DFT results

r2SCAN gives magnesium scandium sulfide (Fd-3m, cubic) a magnetization M of 0.0 μ_B/atom. PBE gives B19 AuCd (Pmma, orthorhombic) a magnetization M of 0.0 μ_B/atom. r2SCAN gives Cu3PaSe4 (P-43m) a magnetization M of 0.0 μ_B/atom. r²SCAN+rVV10 predicts that BaNiPb3 (I4mm, tetragonal) has a magnetization M of 0.0 μ_B/atom. r²SCAN+rVV10 predicts that YCuTe2 (P3m1, trigonal) has a magnetization M of 0.0 μ_B/atom. PBE predicts that WPt (P4/mmm) has a magnetization M of 0.0 μ_B/atom. HSE06 gives ZnTe (F-43m) a magnetization M of 0.0 μ_B/atom. r2SCAN gives GdPtP (P-6m2, hexagonal) a magnetization M of 2.4 μ_B/atom. r2SCAN predicts that MgHgO2 (R-3m, rhombohedral) has a magnetization M of 0.0 μ_B/atom. r²SCAN+rVV10 gives NaThHf2Pd5 (P4/nmm, tetragonal) a magnetization M of 0.0 μ_B/atom. PBEsol gives Y2Al5C5 (P-6m2) a magnetization M of 0.0 μ_B/atom. r²SCAN+rVV10 gives MgInAlO4 (C2/m, monoclinic) a magnetization M of 0.0 μ_B/atom. r²SCAN+rVV10 predicts that SrAlH5 (Ama2, orthorhombic) has a magnetization M of 0.0 μ_B/atom. r²SCAN+D4 predicts that AcCBr (C2/m) has a magnetization M of 0.0 μ_B/atom. r2SCAN gives Pa2NiGa4Sb2 (I4/mmm) a magnetization M of 0.0 μ_B/atom. r2SCAN gives TiCuHg2 (I-4m2, tetragonal) a magnetization M of 0.0 μ_B/atom. r2SCAN predicts that PrRhGe (P4/nmm, tetragonal) (remark: 4f moments left out) has a magnetization M of 0.1 μ_B/atom. r²SCAN+rVV10 predicts that TlAlSi2As4 (Ima2, orthorhombic) has a magnetization M of 0.0 μ_B/atom. HSE06 gives hexagonal delafossite copper scandium oxide a magnetization M of 0.0 μ_B/atom. r²SCAN+rVV10 gives Y2MgTe4 (R-3m, rhombohedral) a magnetization M of 0.0 μ_B/atom. r2SCAN predicts that Lu3HfCN3 (R3m, rhombohedral) has a magnetization M of 0.0 μ_B/atom. r²SCAN+rVV10 gives RhSbF8 (P-1, triclinic) a magnetization M of 0.0 μ_B/atom. r2SCAN gives UNpO6 (Fmmm, orthorhombic) (remark: the magnetic order is undecided) a magnetization M of 0.1 μ_B/atom. rev-vdW-DF2 predicts that YTeBr (Pmmn) has a magnetization M of 0.0 μ_B/atom.